When the (100) face of MgZr2Sn (space group I4/mmm, No. 139) (4.3 Å film) is calculated with MS1, the D(E) averaged from about 0.2 eV below to about 0.2 eV above EF is 1.630 states/eV per atom.

We ran DFT (PBEsol) on a neutral Na-on-K antisite (20-fold site) in ordered K1.5Na0.5PO3F (space group P-3m1, No. 164) (28-atom cell, from the pure elements) and found that its formation enthalpy is 0.34 eV.

We ran DFT (PBEsol) on a neutral Ti vacancy (site 8 of 8) in Ti2PtNiGe2 (space group Pm) (48-atom cell) and found that its calculated largest energy gap near the Fermi level is 0.338 eV and its calculated occupied-unoccupied gap is 0.000 eV.

We ran DFT (r2SCAN) on a Cd atom occupying a Ca lattice site in monocalcium gallate (space group Fd-3m, No. 227) (1 in 4) and found that its substitution energy E_sub is 3.48 eV.